Simulation summary

Crystal & Symmetry & Theory & Formation energy [eV per atom] \\
\hline
Hf2TeSe & Imma & r2SCAN+D3(BJ) & -1.0 \\